First-principles data

Q: What does PET-OMat-S (machine-learned potential) give for the (110) facet of NbW₂Si₆ (space group I4/mmm) (slab thickness = 4.5 Å)?
A: The surface energy is 1.94 J/m2.

Q: What does AM05+U give for Co at the Ag position (Co_Ag) in orthorhombic AgCNS (site fraction 1/8)?
A: The net spin moment of the cell is 2 μB and the largest spin moment on one atom is 1.939 μB.

Task: estimate the rev-vdW-DF2 result for a neutral vacancy on the Sn sublattice (V_Sn) (site 2 of 6) in Sn₃Ge₃Si (space group Imm2) (28-atom supercell).
Answer: density of states within about 0.4 eV of the Fermi level 0.207 states/eV per atom

Task: estimate the MACE-MPA-0 (machine-learned potential) result for a neutral vacancy on the Pt sublattice (V_Pt) in La₂YPt₂ (space group P4/mbm) (30-atom cell, chemical potentials of the pure elements).
Answer: formation energy 2.79 eV

Q: What does r²SCAN give for the (001) facet of TiNb₄C₄ (space group I4/m) (slab thickness = 4.4 Å)?
A: The density of states within about 0.2 eV of the Fermi level is 0.454 states/eV per atom.

Task: estimate the WC result for the (100) facet of BPSe₄ (space group I-4) (slab thickness = 11.2 Å).
Answer: electron affinity 3.89 eV

Task: estimate the r²SCAN result for the (010) facet of Sc₆SiSe₅ (space group C2/m) (slab thickness = 5.7 Å).
Answer: work function 2.97 eV

Q: What does mBJ give for Ga₂SeSTe (space group Cc)?
A: The onset of strong absorption (10 per μm) is 3.132 eV, the reflectance at 589 nm is 20.44 %, the refractive index at 589 nm is 2.650, the extinction coefficient at 589 nm is 0.000, the refractive index at 193 nm is 2.051 and the extinction coefficient at 193 nm is 1.826.

Q: What does rigid-ion Morse (force field) give for the (001) surface of Li2O (space group P42/mnm) (13.8 Å film)?
A: The surface energy is 1.04 J/m2.

Task: estimate the LDA result for Ca₂Pd₆Sb (space group C2/m) (remark: doubtful: it includes the strain energy of another functional's geometry).
Answer: formation energy -0.59 eV/atom

Q: What does HISS give for Zn at the Mn position (Zn_Mn) in Ca₂MnSbO₆ (space group P2₁/m) (site fraction 1/4) (remark: not the ground state; doubtful: the cell isn't fully relaxed)?
A: The computed widest gap near the Fermi level is 1.260 eV, the computed gap between filled and empty levels is 0.000 eV, the net spin moment of the cell is 11 μB and the largest spin moment on one atom is 3.621 μB.

Task: estimate the HSE06 result for N at the O position (N_O) (3-fold site) in LaAlGeO₅ (space group C2/c) (site fraction 1/20) (remark: doubtful: it includes the strain energy of another functional's geometry).
Answer: substitution energy 5.47 eV

Q: What does r²SCAN give for a neutral vacancy on the Cu sublattice (V_Cu) (site 4 of 5) in SrMgCu₁₀ (space group Pmmm) (24-atom supercell)?
A: The mean outward shift of the defect site's first shell of neighbours is -0.021 Å and the largest shift of a host atom is 0.195 Å.

Task: estimate the PET-OMAD-S (machine-learned potential) result for Tl₅In₃Te₄ (space group P3m1).
Answer: volume 32.0 Å³/atom

Q: What does GGA-PBEsol give for NiPt (space group C2/m)?
A: The magnetic moment is 0.54 μB/atom.
As measured, NiPt (disordered, Fm-3m) has a saturation moment per atom of 0.25 μB (disordered, vibrating sample magnetometer).

Task: estimate the r2SCAN+SOC result for the (010) facet of Fr₄RbBr₅ (space group Immm) (slab thickness = 10.9 Å) (remark: doubtful: it includes the strain energy of another functional's geometry).
Answer: surface energy 0.09 J/m2